First-principles data

crystal & system & functional & remark & result \\
\hline
β-Si3N4(0001) with 6.0 NH2 and 6.0 NH per nm² & C atom (in C7H9Ru; bonded to 3 C and Ru) of the adsorbed product of the step N-H* + Ru(EtCp)2 → N-Ru(EtCp)* + EtCpH, coverage 0.67 per nm² & PBEsol ΔSCF on r2SCAN+rVV10 geometries & not checked against measurements; the product may have lower forms & core-level C 1s binding-energy shift (relative to C bonded to 3 C and Ru in gaseous Ru(EtCp)2) -1.04 eV \\
amorphous Al$_{2}$O$_{3}$ surface at a coverage of 7.2 F atoms per nm² & C atom (bonded to H, N and C; one of 2 alike) of intact adsorbed pyridine, coverage 0.90 per nm² & PBEsol ΔSCF on r2SCAN+rVV10 geometries & its lab check passed, but had no case like this; one small patch, and a learned potential made the glass; the surface is metastable, as it has a lower form & core-level C 1s binding energy (from the vacuum level of the adsorbate-free surface, calibrated to one measured line) 292.67 eV \\
gas-phase DI process e⁻ + RuF(NH$_{2}$) → 2e⁻ + RuF⁺ + NH$_{2}$ & - & ωB97M-V//ωB97X-D3(BJ) & not checked against measurements & thermochemical threshold energy at 0 K 11.52 eV \\
gas-phase reaction Hf(NMe2)3(O2CH) → HfH(NMe2)3 + CO2 & - & ωB97M(2)//PBE0-D3(BJ) & not checked against measurements & reaction enthalpy at 298 K 177.6 kJ/mol \\
Mo(110) slab with a p(2×1) array of O adatoms in threefold-coordinated hollows (½ monolayer) & C atom (in C4H9S; bonded to 3 H and C) of reacted BuSH (split into C4H9S (on Mo) and H (on Mo)), coverage 0.89 per nm² & r2SCAN+rVV10 & other products may be lower & bond length C-H 1.09 Å; bond length C-C 1.52 Å; height above the adsorbate-free surface's top heavy atom 3.1 Å \\
gaseous SiH2(OMe2) & name: (dimethyl ether)dihydridosilicon & ωB97X-D3(BJ) & - & zero-point energy 2.670 eV \\
Si-terminated NbSi$_{2}$(10-12) with one Nb atom 3.3 Å below the surface replaced by Ta & - & r2SCAN+rVV10 on rescaled rev-vdW-DF2 geometries & the same calculation in rev-vdW-DF2 missed its lab check on pure metals & substitution energy (Ta taken from solid Ta, Nb returned to solid Nb) 0.21 eV; segregation energy (from the like site 4.1 Å deep, negative if this site is favored) -0.01 eV \\
Ti on W's site beside an adatom of H in free-standing monolayer 2H-WSe2 & - & HSE06 hybrid DFT & the same atoms are lower as another defect; such sites, shapes and spins missed their lab check & distance from the Ti atom to its nearest neighbour, H (charge +1) 1.88 Å; Bader charge of the Ti atom (charge +1) 1.57 e; distance from the H atom to its nearest neighbour, Se (charge +1) 1.61 Å; Bader charge of the H atom (charge +1) -0.08 e; net spin moment (charge 0) 1 μB; distance from the Ti atom to its nearest neighbour, H (charge 0) 1.89 Å \\
InGaZnO$_{4}$ in a low-density amorphous state at 4.75 g/cm³ & nearest metal to an H on metal at an O vacancy holding one H (charge +1) & r2SCAN ΔSCF & not checked against measurements; a learned potential made the glass & scatter (1σ) of the core-level Zn 2p binding-energy shift (over 4 sites where that is Zn) 0.26 eV \\
hydroxylated monoclinic HfO2(-111), with 2.3 terminal OH and 2.3 bridging OH per nm² & band of the torsion of CH3 bonded to Si (one mode per cell) at the reacting site after the step O-H* + SiMe2(NMe2)2 → O-SiMe2(NMe2)* + HNMe2, 1.3 nm² cell & r2SCAN+rVV10 & not checked against measurements; the product may have lower forms; less sure, as it couples to atoms that were held & infrared intensity (per cell, field normal to the surface) 0.3 km/mol \\
pair of neutral Mo and Sn atoms in vacuum & lowest electronic state found & scalar-relativistic r2SCAN & - & energy of the next electron configuration found above the lowest (0.35 Å apart) 0.48 eV; energy of the next electron configuration found above the lowest (0.45 Å apart) 0.15 eV; energy of the next electron configuration found above the lowest (0.5 Å apart) 0.21 eV; energy of the next electron configuration found above the lowest (1.3 Å apart) 0.13 eV; energy of the next electron configuration found above the lowest (1.4 Å apart) 0.48 eV; energy of the next electron configuration found above the lowest (1.5 Å apart) 0.09 eV \\
pseudomorphic Co film on Rh(110) & - & RPBE & the same calculation in r2SCAN+rVV10 missed its lab check on wetting & energy per atom to add monolayer 1 from the unstrained bulk metal (negative if it wets) 0.01 eV; energy per atom to add monolayer 2 from the unstrained bulk metal 0.28 eV; change in surface energy from the first monolayer, against the bulk metal 0.02 J/m²; binding energy per atom of the first monolayer against free atoms (positive if bound) 4.34 eV; energy per atom to bury the first monolayer under the substrate's top layer 0.10 eV \\